Computed values

monoclinic ZrO2 (space group P21/c), Re_Zr; DFT-r2SCAN; nearest-neighbour distance dNN of Re (neighbour: O), charge -3: 2.06 Å; magnitude of the Re displacement from its lattice site for defect charge -3: 0.71 Å
cubic TiSrO3, Re_Ti; DD-RSH-CAM (remark: this charge state isn't settled); nearest-neighbour distance dNN of Re (neighbour: O), charge 0: 2.00 Å; magnitude of the Re displacement from its lattice site for defect charge 0: 0.00 Å; nearest-neighbour distance dNN of Re (neighbour: O), charge -1: 1.99 Å; magnitude of the Re displacement from its lattice site for defect charge -1: 0.00 Å
MgZnO2 (space group Pmc21), Re on Mg's site, an ordered alloy; DFT-r2SCAN; nearest-neighbour distance dNN of Re (neighbour: O), charge +3: 1.86 Å; magnitude of the Re displacement from its lattice site for defect charge +3: 0.34 Å; nearest-neighbour distance dNN of Re (neighbour: O), charge 0: 1.87 Å; magnitude of the Re displacement from its lattice site for defect charge 0: 0.45 Å
zircon (ZrSiO4), Re_Si; DD-RSH-CAM; nearest-neighbour distance dNN of Re (neighbour: O), charge -5: 1.95 Å; magnitude of the Re displacement from its lattice site for defect charge -5: 0.52 Å